Task: estimate the HSE06 ΔSCF on r2SCAN geometries result for an O atom (of a hydroxyl; neighbours Ga at 1.92 Å (which has 4 O), In at 2.21 Å (5 O); H at 0.992 Å; 0.99 Å from the defect) at interstitial H (charge -1; as a hydroxyl; nearest metals Ga at 2.5 Å, Zn at 2.7 Å, In at 2.8 Å, In at 3.1 Å and In at 3.1 Å) in low-density a-InGaZnO₄ (ρ = 4.75 g/cm³) (remark: a learned potential made the glass; metals trap two of the electrons, and in HSE06 such forms are almost never as stable as charge +1; includes a lasting rearrangement of the glass; without the cell's charged background, about 0.2 eV higher per unit of positive charge).
Answer: O 1s BE shift vs. mean O BE of the defect-free film 1.38 eV

Q: What does r2SCAN ΔSCF give for an O atom (of a hydroxyl; neighbours Ga at 1.89 Å (which has 4 O), In at 2.16 Å (6 O); H at 1.010 Å; 1.01 Å from the defect) at interstitial H (charge -1; as a hydroxyl; nearest metals Ga at 2.4 Å, Ga at 2.5 Å, In at 2.6 Å, Zn at 3.0 Å and In at 3.1 Å) in amorphous oxide with a metal composition of In:Ga:Zn = 5:1:3 (remark: a learned potential made the glass; it may ionize in a larger cell; metals trap two of the electrons, and in HSE06 such forms are almost never as stable as charge +1; includes a lasting rearrangement of the glass; without the cell's charged background, about 0.2 eV higher per unit of positive charge)?
A: The O 1s BE shift vs. mean O BE of the defect-free film is 1.61 eV.

Q: What does LAK ΔSCF on r2SCAN geometries give for an O atom (of a hydroxyl; neighbours In at 2.13 Å (which has 6 O), In at 2.27 Å (6 O), In at 2.30 Å (6 O); H at 1.003 Å; 1.0 Å from the defect) at interstitial H (charge +1; as a hydroxyl; nearest metals In at 2.5 Å, In at 2.7 Å, In at 2.7 Å, In at 2.9 Å and In at 3.0 Å) in amorphous In-Ga oxide (In:Ga = 3:1) (remark: a learned potential made the glass; includes a lasting rearrangement of the glass; without the cell's charged background, about 0.2 eV higher per unit of positive charge)?
A: The O 1s BE shift vs. mean O BE of the defect-free film is 1.66 eV.

Task: estimate the r2SCAN ΔSCF result for an O atom (neighbours Ga at 1.77 Å (which has 4 O), Ga at 1.79 Å (4 O)) in a-Ga-Zn-O (cation ratio Ga:Zn = 5:1) (no defects, quench #2) (remark: not checked against measurements; a learned potential made the glass).
Answer: O 1s BE shift vs. mean O BE of the defect-free film -0.89 eV

Task: estimate the PBEsol ΔSCF on r2SCAN geometries result for a pair made of Sn incorporated on the Hf sublattice and an O vacancy (SnHf–VO) in m-HfO₂ (charge +2, on the O site with 3 Hf at 2.04 to 2.14 Å, atom: O with 3 Hf at 2.08 to 2.41 Å and 1 Sn at 2.13 Å, 2.1 Å from the defect) (remark: such values missed their lab check).
Answer: O 1s binding energy shift with respect to the corresponding site in the pristine bulk 0.82 eV and O 1s XPS chemical shift vs. the mean of all oxygen sites in the defect-free crystal 1.06 eV

Task: estimate the r2SCAN ΔSCF result for an O atom (neighbours In at 2.03 Å (which has 4 O), In at 2.15 Å (5 O), In at 2.36 Å (6 O); 1.37 Å from the defect) at an O vacancy (charge +2; the missing O was bonded to 3 In; nearest metals In at 2.1 Å, In at 2.3 Å, In at 2.5 Å, In at 2.9 Å and In at 3.4 Å) in amorphous oxide with a metal composition of In:Ga:Zn = 10:1:1 (remark: not checked against measurements; a learned potential made the glass; without the cell's charged background, about 0.2 eV higher per unit of positive charge).
Answer: O 1s BE shift vs. mean O BE of the defect-free film 0.28 eV

Task: estimate the PBEsol ΔSCF on r2SCAN+rVV10 geometries result for an O atom (in CO; bonded to C) of reacted COS (split into CO (on Ir) and S (on Ir)) on 0.25 ML O(fcc)/Ir(111)-(2×2) (θ = 0.98 nm⁻²) (remark: not checked against measurements; other products may be lower).
Answer: O 1s XPS chemical shift referenced to O bonded to C in the free COS molecule after addition of the adsorbate-free surface's work function -2.48 eV

Task: estimate the HSE06 ΔSCF on r2SCAN geometries result for an O atom (neighbours In at 2.09 Å (which has 5 O), In at 2.11 Å (5 O), Ga at 2.14 Å (5 O), In at 2.19 Å (6 O); 3.52 Å from the defect) at interstitial H (charge -1; as H on metal; nearest metals In at 1.9 Å, In at 2.0 Å, Zn at 2.5 Å, Ga at 2.7 Å and Zn at 3.1 Å) in amorphous oxide with a metal composition of In:Ga:Zn = 2:2:1 (remark: not checked against measurements; a learned potential made the glass; usually not the lowest form at this charge; includes a lasting rearrangement of the glass; without the cell's charged background, about 0.2 eV higher per unit of positive charge).
Answer: O 1s BE shift vs. mean O BE of the defect-free film 0.07 eV

Q: What does PBEsol ΔSCF on HSE06 geometries give for an O atom (bonded to 1 Si at 1.67 Å, 1 Al at 1.95 Å and 1 Ga at 2.20 Å; 0.8 Å into the amorphous SiO2 from the interface at the metal face (0001) of Al0.25Ga0.75N) in a stack of slab of Al₀.₂₅Ga₀.₇₅N with SiO₂-covered polar faces (remark: atoms' shifts narrowly missed their lab check; one small model of the interface)?
A: The O 1s core-level shift with respect to the mean binding energy in the a-SiO₂ interior is -0.26 eV, the initial-state ΔBE(O 1s) vs. mean line in the a-SiO₂ interior is 0.86 eV and the final-state (relaxation) component of the O 1s chemical shift referenced to the mean peak position inside the amorphous SiO₂ is -1.12 eV.

Q: What does PBEsol ΔSCF on r2SCAN+rVV10 geometries give for an O atom (bonded to 3 Ge of the surface) of reacted O3 (split into O (on Ge) and O2 (on Ge)) on adsorbate-free Ge(100) with buckled Ge-Ge dimers in a p(2×2) arrangement (θ = 0.78 nm⁻²) (remark: not checked against measurements; other products may be lower)?
A: The O 1s binding energy shift relative to O bonded to O in gas-phase O₃ is -5.98 eV.

Q: What does r2SCAN ΔSCF give for an O atom (neighbours Ga at 1.91 Å (which has 5 O), Zn at 2.08 Å (4 O), Zn at 2.09 Å (4 O), In at 2.21 Å (6 O); 2.25 Å from the defect) at an O vacancy (charge +2; the missing O was bonded to 1 In, 1 Ga and 2 Zn; nearest metals Zn at 1.7 Å, In at 2.3 Å, Ga at 2.5 Å, Zn at 3.1 Å and Zn at 3.3 Å) in amorphous In-Ga-Zn oxide (In:Ga:Zn = 1:1:2) (remark: not checked against measurements; a learned potential made the glass; includes a lasting rearrangement of the glass; without the cell's charged background, about 0.2 eV higher per unit of positive charge)?
A: The O 1s BE shift vs. mean O BE of the defect-free film is 0.22 eV.

Q: What does LAK ΔSCF on r2SCAN geometries give for an O atom (of a hydroxyl; neighbours Zn at 2.14 Å (which has 5 O), In at 2.15 Å (6 O), In at 2.57 Å (6 O); H at 0.979 Å; 0.98 Å from the defect) at interstitial H (charge +1; as a hydroxyl; nearest metals Zn at 2.4 Å, In at 2.5 Å, In at 2.7 Å, Ga at 3.0 Å and In at 3.0 Å) in amorphous oxide with a metal composition of In:Ga:Zn = 3:1:2 (remark: a learned potential made the glass; without the cell's charged background, about 0.2 eV higher per unit of positive charge)?
A: The O 1s BE shift vs. mean O BE of the defect-free film is 1.04 eV.

Task: estimate the PBEsol ΔSCF on r2SCAN geometries result for Zn incorporated on the Zr sublattice (ZnZr) in monoclinic O₂Zr (charge -2, atom: O with 2 Zr at 1.99 to 2.01 Å and 1 Zn at 2.20 Å, 2.2 Å from the defect) (remark: such values missed their lab check).
Answer: O 1s binding energy shift with respect to the corresponding site in the pristine bulk -0.74 eV and O 1s XPS chemical shift vs. the mean of all oxygen sites in the defect-free crystal -0.97 eV

Task: estimate the r2SCAN ΔSCF result for an O atom (neighbours Zn at 1.91 Å (which has 4 O), Zn at 1.91 Å (4 O), Zn at 1.96 Å (4 O), Zn at 2.30 Å (5 O); 2.58 Å from the defect) at an O vacancy (charge +2; the missing O was bonded to 1 In and 2 Zn; nearest metals Zn at 2.2 Å, Zn at 2.3 Å, In at 2.4 Å, Zn at 3.1 Å and In at 3.1 Å) in amorphous oxide with a metal composition of In:Ga:Zn = 2:1:3 (remark: not checked against measurements; a learned potential made the glass; without the cell's charged background, about 0.2 eV higher per unit of positive charge).
Answer: O 1s BE shift vs. mean O BE of the defect-free film -0.26 eV

Q: What does PBEsol ΔSCF on HSE06 geometries give for an O atom (bonded to 2 Si at 1.64 to 1.68 Å with an angle of 126°; 2.7 Å from the defect's centre; 1.8 Å into the amorphous SiO2 from the SiO2/HfO2 interface nearest the channel's lower face) at an O vacancy (charge 0; 1.3 Å into the amorphous SiO2 from the Si/SiO2 interface at the channel's lower face) in a stack of Si(001)/SiO₂/HfO₂ stack (remark: atoms' shifts narrowly missed their lab check; one small model of the interface)?
A: The O 1s core-level shift (CLS) referenced to the same atom in the defect-free cell is -0.44 eV, the initial-state contribution to the O 1s core-level shift relative to the same atom without the defect is -0.08 eV and the O 1s chemical shift due to final-state effects, relative to the same atom in the defect-free system is -0.36 eV.

Task: estimate the r2SCAN ΔSCF result for an O atom (of a hydroxyl; neighbours Zn at 2.09 Å (which has 5 O), In at 2.13 Å (6 O); H at 0.978 Å; 0.98 Å from the defect) at interstitial H (charge -1; as a hydroxyl; nearest metals In at 2.5 Å, In at 2.6 Å, Zn at 2.6 Å, Zn at 2.7 Å and In at 2.9 Å) in amorphous oxide with a metal composition of In:Ga:Zn = 5:1:6 (remark: a learned potential made the glass; it may ionize in a larger cell; metals trap two of the electrons, and in HSE06 such forms are almost never as stable as charge +1; includes a lasting rearrangement of the glass; without the cell's charged background, about 0.2 eV higher per unit of positive charge).
Answer: O 1s BE shift vs. mean O BE of the defect-free film 0.31 eV

Task: estimate the r2SCAN ΔSCF on r2SCAN+rVV10 geometries result for an O atom (bonded to C, and to Ru of the surface; one of 3 alike) of intact adsorbed Mo(CO)6 on bare RuAl(110) (coverage 1.00 per nm²) (remark: not checked against measurements; at best metastable, as a reacted form is lower).
Answer: O 1s XPS chemical shift (work function of the adsorbate-free surface added) from O bound to C in gas-phase molybdenum hexacarbonyl -4.01 eV, initial-state part of the O 1s shift (relative to O bonded to C in gaseous hexacarbonylmolybdenum, after adding the adsorbate-free surface's work function) -1.09 eV and final-state (screening) part of the O 1s shift (relative to O bonded to C in gaseous hexacarbonylmolybdenum, after adding the adsorbate-free surface's work function) -2.92 eV

Task: estimate the RPBE ΔSCF on r2SCAN+rVV10 geometries result for an O atom (in MoO2; bonded to Mo) of the adsorbed product of the step MoO2Cl* → MoO2* + Cl* (earlier: MoO2Cl2 dissociates at its bond to Cl) on clean Co(0001) (θ = 1.19 nm⁻²) (remark: not checked against measurements; the product may have lower forms).
Answer: O 1s XPS chemical shift referenced to O bonded to Mo in the free MoO₂Cl₂ molecule after addition of the adsorbate-free surface's work function -4.04 eV

Task: estimate the LAK ΔSCF on r2SCAN geometries result for an O atom (neighbours Ga at 1.85 Å (which has 4 O), Ga at 1.99 Å (4 O), Zn at 1.99 Å (4 O), In at 2.37 Å (5 O); 2.45 Å from the defect) at an O vacancy (charge 0; the missing O was bonded to 2 In and 1 Ga; nearest metals In at 1.6 Å, Ga at 1.9 Å, In at 2.0 Å, Ga at 3.2 Å and Ga at 3.2 Å) in amorphous oxide with a metal composition of In:Ga:Zn = 1:3:2 (remark: not checked against measurements; a learned potential made the glass).
Answer: O 1s BE shift vs. mean O BE of the defect-free film 0.28 eV

Q: What does HSE06 ΔSCF on r2SCAN geometries give for an O atom (neighbours Zn at 1.93 Å (which has 4 O), In at 2.09 Å (4 O), In at 2.29 Å (5 O), Zn at 2.42 Å (5 O); 2.71 Å from the defect) at an O vacancy (charge +2; the missing O was bonded to 2 In and 1 Ga; nearest metals In at 2.2 Å, Ga at 2.7 Å, Zn at 2.7 Å, In at 2.7 Å and Zn at 3.0 Å) in amorphous In-Ga-Zn oxide (In:Ga:Zn = 2:1:1) (remark: not checked against measurements; a learned potential made the glass; without the cell's charged background, about 0.2 eV higher per unit of positive charge)?
A: The O 1s BE shift vs. mean O BE of the defect-free film is 0.34 eV.

Task: estimate the HSE06 ΔSCF on r2SCAN geometries result for an O atom (neighbours Zn at 1.95 Å (which has 4 O), Zn at 2.00 Å (4 O), Zn at 2.02 Å (4 O), Zn at 2.12 Å (3 O); 3.7 Å from the defect) at an O vacancy (charge 0; the missing O was bonded to 2 In and 2 Zn; nearest metals In at 1.4 Å, Zn at 2.1 Å, In at 2.7 Å, Zn at 3.2 Å and Zn at 3.3 Å) in a-In-Zn-O (cation ratio In:Zn = 1:3) (remark: not checked against measurements; a learned potential made the glass; includes a lasting rearrangement of the glass).
Answer: O 1s BE shift vs. mean O BE of the defect-free film 0.12 eV

Task: estimate the HSE06 ΔSCF on r2SCAN geometries result for a pair made of N incorporated on the O sublattice and an O vacancy (NO–VO) in monoclinic Ga₂O₃ (charge -1, on the O site with 3 Ga at 1.84 to 1.94 Å and the O site with 4 Ga at 1.87 to 2.07 Å, atom: O with 4 Ga at 1.85 to 2.14 Å, 2.7 Å from the defect) (remark: such values missed their lab check).
Answer: O 1s binding energy shift with respect to the corresponding site in the pristine bulk -0.65 eV and O 1s XPS chemical shift vs. the mean of all oxygen sites in the defect-free crystal -0.55 eV

Q: What does PBEsol ΔSCF on HSE06 geometries give for an O atom (bonded to 2 Al at 1.71 to 1.76 Å with an angle of 128°; 3.6 Å from the defect's centre; 3.6 Å into the amorphous Al2O3 from the interface) at an O vacancy (charge -2; 4.4 Å into the amorphous Al2O3 from the interface) in a stack of non-crystalline Al₂O₃ layer over a non-crystalline SiO₂ underlayer (remark: atoms' shifts narrowly missed their lab check; one small model of the interface; includes a wider rearrangement of the stack)?
A: The O 1s BE shift (reference: mean peak position inside the amorphous Al₂O₃, defect absent) is -2.28 eV, the initial-state contribution to the O 1s core-level shift relative to the mean line position inside defect-free amorphous Al₂O₃ is -2.03 eV and the total minus initial-state O 1s BE shift, both measured from the mean line inside the amorphous Al₂O₃ with the defect absent is -0.25 eV.

Task: estimate the r2SCAN ΔSCF result for an O atom (neighbours Ga at 1.86 Å (which has 4 O), Zn at 1.93 Å (4 O), In at 2.28 Å (5 O), In at 2.63 Å (4 O); 2.73 Å from the defect) at an O vacancy (charge 0; the missing O was bonded to 2 In and 2 Zn; nearest metals In at 1.8 Å, In at 2.2 Å, Zn at 2.4 Å, Zn at 3.0 Å and Zn at 3.4 Å) in amorphous oxide with a metal composition of In:Ga:Zn = 1:1:4 (remark: not checked against measurements; a learned potential made the glass; it may ionize in a larger cell).
Answer: O 1s BE shift vs. mean O BE of the defect-free film 0.31 eV